Computed values

GaY2Sb in No. 63; r2SCAN+rVV10; mean atomic volume 27 Å3/atom
Ce2AgBr8 in C2/m; HSE; calculated Eg (direct) 0.74 eV